Relaxed structures from a DFT study of interstitial H near the interface of Al2O3 on In-terminated InAs(001)

They can include metastable forms and reference structures, such as a clean host or a free molecule. Learned potentials proposed many of the starting structures, and made any amorphous part.

A periodic cell (Al62As40H3In48O104, charge +1), relaxed in r2SCAN:
257
Lattice="12.2171 0 0 0 12.2171 0 -0.1269 -0.2775 28.9809" pbc="T T T"
In 3.205 5.406 0.035
O 0.924 7.346 -0.001
In 2.683 0.221 0.233
In 6.289 8.763 0.502
In 8.98 6.171 0.592
In 11.957 8.878 0.655
In 9.386 11.662 0.742
In 6.031 3.174 0.785
As 1.394 4.152 1.529
As 4.463 7.277 1.641
As 1.499 10.562 1.721
As 10.761 1.327 1.89
As 4.43 1.418 1.869
As 7.421 10.569 2.026
As 7.651 4.585 2.188
As 10.557 7.403 2.252
In 3.03 8.94 3.183
In 0.096 5.785 3.263
In 2.887 2.94 3.365
In 0.062 12.025 3.427
In 9.209 2.873 3.45
In 5.93 6.049 3.508
In 8.999 9.044 3.548
In 5.919 12.122 3.483
As 1.529 7.432 4.798
As 7.572 1.386 4.911
As 4.437 4.421 4.936
As 10.753 4.393 4.926
As 4.454 10.457 4.882
As 10.654 10.557 4.935
As 1.499 1.372 4.965
As 7.499 7.507 5.035
In 6.033 2.916 6.429
In 9.134 5.926 6.384
In 12.184 8.933 6.362
In 3.008 12.024 6.44
In 9.102 12.07 6.45
In 12.176 2.862 6.5
In 2.979 5.986 6.471
In 6.011 9.058 6.514
As 7.589 4.433 7.93
As 10.642 7.445 7.935
As 1.455 10.497 7.917
As 4.545 1.343 7.956
As 10.608 1.369 7.992
As 1.467 4.427 7.995
As 4.536 7.478 8.005
As 7.575 10.569 8.008
In 12.144 12.018 9.445
In 3.009 2.878 9.469
In 9.081 2.917 9.486
In 6.081 5.932 9.5
In 12.114 5.909 9.515
In 9.116 8.982 9.464
In 3.036 9.062 9.462
In 6.07 12.103 9.554
As 1.515 7.478 10.887
As 1.439 1.352 10.97
As 4.557 4.364 11.002
As 7.608 7.459 11.023
As 10.645 10.512 10.989
As 7.591 1.439 11.073
As 10.6 4.364 11.084
As 4.511 10.587 11.054
In 2.997 5.947 12.408
In 0.08 9.025 12.415
In 6.047 8.988 12.513
In 9.16 12.091 12.502
In 2.962 -0.078 12.561
In 12.134 2.788 12.576
In 6.043 2.91 12.647
In 9.128 5.964 12.6
As 10.895 7.437 13.887
As 4.403 7.504 13.949
As 7.545 10.626 13.942
As 1.484 4.408 13.96
As 1.428 10.605 14.066
As 10.733 1.197 14.216
As 4.443 1.405 14.185
As 7.504 4.517 14.191
In 9.311 9.116 15.086
In 8.846 2.583 15.336
In 0.063 5.902 15.537
In 3.184 3.27 15.554
In 5.751 5.95 15.617
H 8.244 7.748 15.601
In 2.954 9.141 15.579
In 5.891 11.909 15.591
O 7.259 1.319 15.927
In 12.074 11.721 15.899
O 11.082 9.897 16.223
O 4.748 10.11 16.194
O 4.023 4.992 16.516
O 11.023 4.96 16.776
O 6.452 7.478 16.909
O 1.441 6.737 16.973
O 3.846 7.686 17.202
Al 5.25 8.717 17.178
O 1.375 0.042 17.401
O 2.37 2.628 17.379
O 8.97 2.61 17.401
O 8.621 9.675 17.354
O 9.836 7.58 17.462
Al 8.057 7.935 17.525
Al 3.069 6.101 17.584
O 1.836 9.628 17.588
Al 7.264 1.36 17.691
O 8.221 5.279 17.736
Al 9.892 5.835 17.689
O 5.918 0.16 17.796
O 11.479 1.576 17.774
Al 10.627 9.191 17.774
Al 0.956 1.654 18.002
Al 1.313 8.07 18.14
O 8.609 0.424 18.433
Al 8.236 3.743 18.53
O 5.963 9.616 18.479
Al 8.774 10.935 18.557
Al 1.937 11.081 18.576
Al 9.979 1.689 18.695
O 6.719 2.793 18.659
O 11.941 8.447 18.825
O 10.535 10.707 18.782
Al 5.26 11.179 18.827
Al 2.906 3.183 18.99
O 2.608 4.916 18.968
O 7.648 7.631 19.292
O 3.563 11.159 19.281
O 5.491 5.143 19.359
O 10.04 5.881 19.443
O 2.386 7.386 19.363
O 1.565 2.184 19.647
O 9.209 3.007 19.832
Al 6.346 6.514 19.85
Al 5.786 3.552 19.972
O 8.149 10.184 19.957
O 0.822 11.512 20.025
O 4.209 2.688 20.092
Al 6.672 9.149 20.141
Al 11.214 11.511 20.182
O 10.607 0.929 20.31
O 0.224 6.189 20.326
O 5.268 7.888 20.262
Al 1.941 5.736 20.441
Al 11.584 7.815 20.446
O 11.53 3.409 20.545
Al 11.117 5.062 20.552
Al 3.559 7.938 20.563
O 5.729 10.836 20.593
Al 9.003 6.653 20.727
O 9.876 8.179 20.917
Al 0.834 2.85 21.111
O 7.417 6.072 21.197
Al 4.03 10.889 21.226
O 2.942 9.437 21.275
Al 10.064 2.388 21.36
O 3.174 0.232 21.541
O 6.706 3.58 21.48
O 3.105 6.54 21.537
Al 8.948 9.734 21.47
Al 1.445 -0.015 21.589
O 5.872 1.072 21.585
O 1.74 4.276 21.624
O 10.617 10.573 21.573
Al 4.206 1.719 21.669
O 10.078 5.615 21.833
O 0.197 8.35 21.858
O 7.339 8.774 21.887
O 0.737 1.46 22.193
Al 6.465 11.687 22.244
O 8.722 1.636 22.319
O 8.188 11.108 22.387
Al 7.031 2.152 22.491
Al 1.615 9.23 22.579
Al 7.078 5.124 22.654
O 0.924 10.918 22.67
O 4.951 10.98 22.869
O 3.923 2.701 23.028
O 10.864 3.026 22.965
O 5.292 5.12 23.008
Al 4.039 6.333 23.002
O 4.775 7.904 23.185
Al 11.415 10.807 23.162
O 0.039 5.619 23.316
Al 6.528 8.14 23.345
Al 8.928 0.178 23.422
O 8.514 4.408 23.424
Al 1.503 4.689 23.427
O 10.8 0.245 23.503
Al 10.374 4.931 23.522
Al 11.954 7.433 23.488
H 3.738 9.004 23.554
O 7.011 0.506 23.72
Al 11.959 1.798 23.726
O 2.993 9.687 23.801
O 7.186 6.599 23.915
O 1.378 8.019 23.884
Al 4.882 3.707 24.043
O 6.534 2.904 24.084
O 2.902 5.586 24.149
O 10.422 6.808 24.233
O 11.345 9.41 24.217
O 1.015 3.247 24.303
Al 3.972 11.1 24.331
O 3.547 0.408 24.888
O 6.587 9.103 24.871
Al 8.281 3.648 24.997
O 8.866 11.442 24.991
O 0.352 1.115 25.343
Al 6.666 1.249 25.292
O 9.999 4.254 25.34
Al 2.094 8.818 25.332
Al 7.453 10.476 25.506
O 4.61 4.425 25.661
Al 7.147 6.325 25.7
O 8.274 1.994 25.759
O 3.46 7.81 25.796
O 4.379 10.184 25.75
O 1.282 10.424 25.83
Al 1.238 2.608 25.928
Al 3.703 5.988 25.873
Al 10.228 6.861 25.95
Al 11.812 9.425 25.971
O 7.22 4.582 26.101
Al 5.085 8.536 26.093
O 5.396 2.042 26.228
O 6.438 11.804 26.158
O 5.572 6.829 26.298
O 0.793 8.086 26.335
Al 3.835 1.242 26.364
O 8.549 7.076 26.441
Al 0.543 11.932 26.414
O 11.218 11.059 26.566
Al 9.525 11.358 26.646
O 2.659 2.361 26.814
O 11.474 5.85 26.808
O 10.569 8.405 26.762
Al 5.792 3.697 26.909
Al 10.869 4.162 26.865
O 8.358 10.016 26.953
O 0.191 3.351 27.113
O 2.396 5.732 27.11
Al 5.134 11.012 27.087
Al 0.817 6.635 27.317
Al 8.61 2.009 27.54
O 4.026 -0.02 27.69
Al 9.037 8.574 27.705
O 5.543 9.4 27.703
O 9.053 0.313 27.864
O 10.066 2.916 27.895
O 0.872 0.429 28.03
O 7.09 2.688 28.079
H 9.482 5.206 28.123
O 4.887 4.164 28.41
In 11.968 2.163 28.835
O 7.993 7.717 28.902
O 10.072 9.635 28.934

A periodic cell (Al62As40H3In48O104, net moment 1 μB), relaxed in r2SCAN:
257
Lattice="12.2171 0 0 0 12.2171 0 -0.1269 -0.2775 28.9809" pbc="T T T"
In 3.313 5.405 0.032
In 2.68 0.188 0.343
In 11.947 9.077 0.526
In 6.205 2.977 0.625
In 8.947 6.144 0.562
In 6.333 8.778 0.577
In 9.243 11.86 0.634
As 1.383 4.188 1.428
As 4.441 7.326 1.623
As 4.421 1.486 1.846
As 1.466 10.592 1.803
As 10.748 1.345 1.898
As 7.431 10.633 2.009
As 7.567 4.579 2.124
As 10.638 7.429 2.065
In 0.078 5.806 3.243
In 3.006 8.959 3.219
In 2.859 3.005 3.321
In 9.172 2.927 3.384
In 9.063 9.037 3.431
In 5.901 6.044 3.477
In 0.017 12.068 3.464
In 5.891 12.164 3.46
As 1.499 7.439 4.795
As 1.491 1.427 4.939
As 7.563 1.417 4.873
As 4.404 4.447 4.922
As 10.716 4.427 4.885
As 7.511 7.537 4.937
As 4.446 10.489 4.868
As 10.626 10.555 4.919
In 6.012 2.928 6.4
In 9.099 5.957 6.354
In 12.157 8.947 6.361
In 2.985 12.057 6.422
In 9.067 12.083 6.42
In 12.146 2.899 6.469
In 2.952 6.002 6.473
In 6.022 9.063 6.462
As 4.52 1.368 7.936
As 7.557 4.456 7.902
As 10.607 7.458 7.918
As 1.432 10.523 7.896
As 10.583 1.389 7.955
As 1.436 4.44 7.98
As 4.533 7.499 7.972
As 7.548 10.582 7.981
In 9.076 8.99 9.445
In 3.017 9.077 9.433
In 12.117 12.044 9.425
In 2.977 2.89 9.456
In 9.051 2.934 9.459
In 6.048 5.94 9.494
In 12.07 5.909 9.493
In 6.038 12.113 9.528
As 1.49 7.47 10.845
As 1.409 1.371 10.964
As 7.554 1.454 11.046
As 4.525 4.365 10.999
As 7.577 7.466 11.015
As 10.605 10.532 10.954
As 4.481 10.6 11.03
As 10.557 4.381 11.073
In 0.019 8.999 12.349
In 2.949 5.942 12.396
In 2.956 -0.046 12.545
In 6.011 9.001 12.492
In 9.107 12.093 12.476
In 12.086 2.798 12.563
In 9.09 5.973 12.61
In 6.013 2.909 12.652
As 4.383 7.49 13.92
As 10.821 7.493 13.895
As 7.488 10.645 13.932
As 1.426 4.418 13.966
As 1.406 10.565 13.963
As 10.653 1.216 14.197
As 4.453 1.375 14.213
As 7.465 4.524 14.209
In 9.207 9.144 15.149
In 8.771 2.576 15.372
In 3.176 3.272 15.509
In -0.012 5.932 15.518
In 2.926 9.129 15.499
In 5.726 5.985 15.637
H 8.224 7.714 15.674
In 12.005 11.653 15.71
In 5.884 11.864 15.701
O 7.197 1.313 16.014
O 4.711 10.086 16.151
O 10.987 9.89 16.271
O 3.998 4.99 16.508
O 10.88 5.112 16.766
O 1.37 6.694 16.989
O 6.36 7.529 16.951
O 1.191 0.065 17.215
O 3.748 7.687 17.17
Al 5.137 8.747 17.226
O 2.373 2.608 17.334
O 8.271 9.809 17.276
O 8.927 2.653 17.431
O 1.739 9.621 17.483
Al 3.014 6.077 17.555
O 9.725 7.724 17.609
Al 7.936 8.066 17.575
Al 9.78 5.949 17.741
Al 7.245 1.346 17.777
O 11.453 1.768 17.821
O 8.134 5.331 17.831
O 5.988 0.074 17.948
Al 0.923 1.668 17.921
Al 10.724 9.186 17.854
Al 1.321 8.064 18.119
Al 1.845 11.137 18.379
O 8.639 0.453 18.47
Al 8.646 10.945 18.54
Al 8.205 3.77 18.569
O 5.675 9.612 18.624
Al 9.967 1.744 18.718
O 6.711 2.784 18.738
O 10.405 10.649 18.815
Al 2.927 3.134 18.946
O 2.598 4.87 18.946
O 11.985 8.448 18.911
Al 5.081 11.231 18.985
O 3.398 11.467 18.987
O 2.38 7.354 19.334
O 7.555 7.711 19.324
O 5.501 5.131 19.444
O 10.006 5.895 19.487
O 1.598 2.11 19.595
O 9.189 3.044 19.875
Al 6.367 6.508 19.896
O 0.755 11.534 19.859
Al 5.787 3.544 20.043
O 8.016 10.222 19.976
O 4.221 2.642 20.078
Al 6.557 9.156 20.197
Al 11.166 11.508 20.156
O 10.591 0.933 20.326
O 0.211 6.168 20.342
Al 1.929 5.706 20.405
O 5.257 7.821 20.375
O 11.535 3.387 20.483
Al 11.111 5.031 20.526
Al 3.543 7.905 20.531
Al 11.618 7.81 20.553
Al 9.053 6.618 20.839
O 5.542 10.791 20.774
Al 0.831 2.801 21.02
O 9.877 8.165 20.972
O 2.963 9.417 21.223
O 7.447 6.093 21.266
Al 1.513 -0.039 21.376
Al 10.082 2.395 21.371
Al 8.911 9.738 21.446
O 3.092 6.5 21.494
O 10.578 10.547 21.541
Al 4.215 1.67 21.628
O 6.685 3.588 21.578
O 1.716 4.228 21.559
O 3.272 0.104 21.661
O 5.909 1.093 21.666
O 10.104 5.521 21.873
Al 4.07 10.658 21.863
O 0.281 8.274 21.953
O 7.327 8.817 21.968
O 0.822 1.413 22.096
Al 6.569 11.742 22.262
O 8.758 1.679 22.368
O 0.822 10.946 22.415
O 8.246 11.161 22.377
Al 1.629 9.34 22.482
Al 7.062 2.178 22.602
Al 7.077 5.136 22.712
O 3.819 2.722 22.927
O 10.974 2.986 22.938
O 5.277 5.182 23.005
Al 4.019 6.414 22.956
Al 11.42 10.784 23.097
O 4.796 7.936 23.178
O 5.259 11.014 23.18
Al 1.504 4.571 23.335
O 0.135 5.609 23.399
Al 6.508 8.138 23.389
Al 8.977 0.202 23.463
O 10.855 0.233 23.515
O 8.457 4.354 23.521
Al 12.079 1.711 23.645
Al 10.466 4.963 23.575
O 2.928 10.403 23.587
O 7.14 0.565 23.806
Al 0.027 7.428 23.772
O 1.835 8.178 23.777
Al 4.788 3.739 23.921
O 2.84 5.567 24.04
O 7.21 6.636 24.018
O 6.336 2.851 24.172
O 11.563 9.383 24.159
O 1.08 3.14 24.265
O 10.489 6.751 24.273
Al 4.041 11.549 24.301
Al 2.675 9.129 25.002
O 6.452 9.131 25.006
O 8.972 11.321 24.958
O 4.426 0.799 25.052
Al 8.388 3.61 25.111
H 5.131 9.903 25.07
O 0.703 0.888 25.209
Al 6.51 1.317 25.338
O 10.098 4.164 25.325
Al 7.508 10.507 25.533
O 4.527 4.539 25.555
O 4.324 10.276 25.603
Al 3.384 5.928 25.717
O 0.436 7.534 25.662
Al 7.378 6.331 25.784
O 3.652 7.768 25.784
O 8.208 1.992 25.87
Al 1.33 2.469 25.875
Al 12.038 9.267 25.891
Al 10.463 6.903 26.002
O 1.524 10.143 25.99
O 7.302 4.575 26.158
O 6.47 11.772 26.225
Al 5.277 8.255 26.358
O 11.446 10.915 26.392
Al 0.735 11.778 26.4
O 8.77 7.091 26.486
Al 9.753 11.114 26.578
Al 4.099 1.447 26.663
O 5.666 2.257 26.712
O 5.932 6.734 26.668
O 2.777 2.46 26.76
Al 5.694 4.06 26.787
Al 10.912 4.049 26.87
O 10.73 8.459 26.862
O 8.409 9.935 26.907
O 0.18 3.128 26.995
O 11.424 5.736 27.045
O 2.3 5.677 27.067
Al 5.154 11.023 27.119
Al 0.77 6.628 27.168
Al 8.754 1.772 27.589
O 4.02 -0.036 27.692
O 9.534 0.198 27.68
O 5.443 9.406 27.715
Al 9.12 8.565 27.751
O 10.064 2.903 27.92
O 0.997 0.365 27.964
H 9.159 5.071 28.072
O 5.051 4.246 28.411
O 0.95 7.686 28.486
O 7.561 1.556 28.815
In 11.977 2.054 28.813
O 8.016 7.754 28.913
O 10.035 9.784 28.891

A periodic cell (Al62As40H3In48O104, net moment 1 μB), relaxed in r2SCAN:
257
Lattice="12.2171 0 0 0 12.2171 0 -0.1269 -0.2775 28.9809" pbc="T T T"
In 3.233 5.452 0.024
In 2.656 0.265 0.258
In 6.335 8.763 0.45
In 9.042 6.183 0.59
In 11.994 8.949 0.635
In 9.393 11.697 0.737
In 6.052 3.211 0.806
As 1.404 4.247 1.544
As 4.482 7.323 1.611
As 1.501 10.615 1.751
As 10.733 1.376 1.9
As 4.431 1.46 1.863
As 7.418 10.588 1.988
As 7.68 4.631 2.182
As 10.609 7.454 2.228
In 3.041 8.975 3.182
In 0.093 5.829 3.32
In 2.891 2.981 3.365
In 0.043 12.075 3.435
In 9.194 2.892 3.47
In 5.941 6.093 3.489
In 9.012 9.073 3.521
In 5.917 12.142 3.465
As 1.548 7.473 4.807
As 7.556 1.402 4.907
As 10.742 4.414 4.935
As 4.45 4.46 4.916
As 4.461 10.483 4.876
As 10.65 10.586 4.925
As 1.5 1.411 4.958
As 7.512 7.541 5.016
In 6.019 2.934 6.425
In 9.125 5.952 6.392
In 12.179 8.963 6.362
In 3.004 12.049 6.434
In 9.095 12.089 6.447
In 12.178 2.889 6.509
In 2.992 6.009 6.47
In 6.02 9.08 6.507
As 4.537 1.363 7.949
As 7.58 4.446 7.923
As 10.64 7.468 7.926
As 1.454 10.519 7.913
As 10.607 1.383 7.984
As 1.477 4.451 7.985
As 4.549 7.496 8
As 7.577 10.586 8.001
In 12.139 12.032 9.448
In 3.002 2.892 9.468
In 9.075 2.927 9.481
In 6.077 5.94 9.508
In 12.111 5.923 9.502
In 9.105 8.99 9.463
In 3.033 9.07 9.456
In 6.062 12.111 9.544
As 1.515 7.479 10.882
As 1.432 1.369 10.965
As 4.55 4.372 11.006
As 7.604 7.464 11.028
As 10.636 10.517 10.983
As 4.511 10.588 11.042
As 7.584 1.44 11.063
As 10.6 4.379 11.063
In 2.987 5.949 12.42
In 0.072 9.024 12.405
In 2.952 -0.08 12.538
In 6.025 8.978 12.514
In 9.15 12.093 12.501
In 12.109 2.792 12.571
In 6.039 2.908 12.642
In 9.128 5.957 12.595
As 10.891 7.435 13.888
As 7.532 10.613 13.939
As 1.47 4.403 13.964
As 4.399 7.49 13.977
As 1.421 10.605 14.041
As 10.724 1.191 14.212
As 4.446 1.378 14.173
As 7.512 4.501 14.185
In 9.299 9.108 15.093
In 8.823 2.55 15.325
In 3.178 3.233 15.531
In 0.062 5.909 15.546
In 5.773 5.92 15.618
H 8.251 7.715 15.614
In 2.928 9.137 15.562
In 5.872 11.873 15.6
O 7.236 1.29 15.936
In 12.063 11.697 15.875
O 11.077 9.866 16.23
O 4.713 10.083 16.222
O 4.028 4.951 16.49
O 11.027 4.961 16.786
O 6.427 7.467 16.917
O 1.436 6.706 17.019
Al 5.21 8.686 17.209
O 1.414 0.043 17.344
O 3.814 7.647 17.278
O 8.583 9.661 17.327
O 2.361 2.632 17.377
O 8.972 2.59 17.391
Al 3.071 6.043 17.534
O 9.825 7.57 17.494
Al 8.039 7.923 17.516
O 1.823 9.609 17.553
Al 7.243 1.33 17.695
O 8.207 5.254 17.706
Al 9.875 5.819 17.687
O 5.89 0.14 17.819
O 11.481 1.547 17.784
Al 10.645 9.161 17.783
Al 0.96 1.629 17.982
Al 1.353 8.058 18.176
O 8.6 0.399 18.422
Al 8.23 3.722 18.514
O 5.95 9.604 18.483
Al 8.75 10.906 18.537
Al 1.932 11.069 18.523
Al 9.969 1.665 18.683
O 6.711 2.769 18.651
O 11.961 8.446 18.842
O 10.506 10.67 18.786
Al 5.234 11.154 18.847
Al 2.894 3.188 18.987
O 2.591 4.926 18.952
O 5.495 5.114 19.346
O 7.638 7.603 19.289
O 3.533 11.102 19.292
O 9.999 5.827 19.443
O 2.324 7.448 19.506
O 1.556 2.169 19.639
O 9.183 2.97 19.825
Al 6.32 6.498 19.847
O 8.117 10.171 19.942
O 0.794 11.541 19.92
Al 5.783 3.528 19.965
O 4.196 2.681 20.089
Al 6.65 9.127 20.136
O 5.253 7.88 20.244
Al 11.195 11.488 20.17
O 10.596 0.909 20.307
Al 1.937 5.758 20.425
O 0.198 6.203 20.392
O 11.495 3.408 20.535
Al 11.599 7.854 20.475
Al 11.093 5.063 20.559
O 5.693 10.806 20.617
Al 8.98 6.651 20.705
Al 3.567 7.917 20.697
O 9.87 8.168 20.882
Al 0.802 2.852 21.082
O 7.404 6.039 21.186
Al 3.989 10.856 21.248
Al 10.038 2.355 21.347
O 2.933 9.418 21.403
Al 8.924 9.717 21.448
Al 1.425 0.037 21.466
O 3.16 0.231 21.514
O 6.697 3.533 21.478
O 3.207 6.387 21.491
O 5.828 1.034 21.615
O 1.718 4.26 21.598
O 10.564 10.573 21.573
Al 4.179 1.715 21.668
O 10.058 5.604 21.85
O 0.131 8.398 21.932
O 7.353 8.733 21.864
O 0.721 1.475 22.169
O 8.698 1.598 22.308
Al 6.404 11.636 22.275
O 8.14 11.068 22.384
Al 7.008 2.106 22.492
O 0.845 10.985 22.482
Al 7.104 5.085 22.643
Al 1.588 9.311 22.683
O 4.876 10.904 22.891
O 3.873 2.709 23.019
O 10.849 2.991 22.96
Al 4.102 6.242 22.97
O 5.354 5.044 23.064
O 4.842 7.78 23.083
Al 11.426 10.848 23.129
Al 6.534 8.079 23.302
Al 8.897 0.142 23.403
O 8.507 4.321 23.413
Al 1.535 4.599 23.404
O 0.02 5.485 23.351
Al 12.021 7.291 23.406
O 10.774 0.256 23.505
Al 10.38 4.831 23.496
O 1.581 7.666 23.523
O 6.994 0.452 23.724
Al 11.96 1.768 23.73
O 7.271 6.579 23.902
O 6.497 2.816 24.105
Al 4.878 3.648 24.061
O 2.942 5.507 24.138
O 2.494 9.949 24.065
O 10.478 6.904 24.18
O 1.032 3.179 24.3
H 2.135 7.389 24.259
O 11.643 9.536 24.255
Al 3.841 11.043 24.298
O 6.521 9.086 24.842
O 3.757 0.398 24.906
Al 8.3 3.604 25.003
O 8.843 11.398 24.966
Al 6.624 1.211 25.285
O 10.016 4.254 25.314
O 0.335 1.098 25.396
Al 7.434 10.433 25.491
O 4.634 4.362 25.683
Al 7.224 6.307 25.678
O 3.486 7.766 25.718
Al 2.394 9.211 25.701
O 8.26 1.957 25.76
O 4.16 10.098 25.808
Al 3.771 5.942 25.86
Al 10.31 6.933 25.89
Al 1.231 2.594 25.951
O 0.95 8.112 26.047
Al 5.126 8.473 26.011
Al 11.935 9.488 26.013
O 7.261 4.567 26.094
O 6.374 11.721 26.123
O 5.443 2.01 26.332
O 5.617 6.778 26.251
Al 3.877 1.218 26.405
O 8.631 7.097 26.399
O 1.339 10.503 26.438
Al 0.463 -0.189 26.616
O 11.182 11.103 26.552
Al 9.493 11.362 26.623
O 11.564 5.899 26.69
O 2.651 2.291 26.821
Al 10.902 4.218 26.838
O 10.686 8.436 26.768
Al 5.839 3.686 26.937
O 8.369 9.983 26.921
O 0.22 3.412 27.115
O 2.444 5.746 27.077
Al 5.075 10.958 27.063
Al 0.899 6.724 27.169
Al 8.625 2.022 27.535
O 5.564 9.348 27.617
O 4.011 -0.065 27.717
Al 9.109 8.585 27.694
O 9.019 0.312 27.849
O 10.083 2.944 27.847
O 7.14 2.745 28.111
H 9.666 5.271 28.136
O 0.781 0.568 28.186
O 4.913 4.192 28.415
O 0.878 7.28 28.79
In 11.953 2.315 28.915
O 8.042 7.708 28.858
O 10.086 9.67 28.918
